DFT results

Within ωB97M-V//r2SCAN+rVV10, H2S on an unpassivated rutile SnO2(110) surface (coverage 0.78 per nm², reacted: split into SH (on Sn) and H (on O), 1 S-H bond opened) (remark: not checked against measurements; depends on the slab's thickness) is found to have a reactive adsorption energy E_ads vs. gas-phase adsorbate (more negative = stronger binding) of -2.20 eV.